| Crystal | System | Theory | P-Si distance at the transition state (a bond that the reaction forms) [Å] | H-Si distance at the transition state (a bond that the reaction forms) [Å] | P-H distance at the transition state (a bond that the reaction breaks) [Å] | Si-Si distance at the transition state (a bond that the reaction breaks) [Å] | Lower bound on the transition state's imaginary frequency [cm-1] |
|---|---|---|---|---|---|---|---|
| Si(100)-(2×1), with one Cl on each dimer atom | reaction PH3 → PH2* + H* (opening one of the surface's Si-Si bonds), 1.18 nm² cell | r2SCAN+rVV10 | 2.25 | 1.91 | 1.52 | 3.16 | 879 |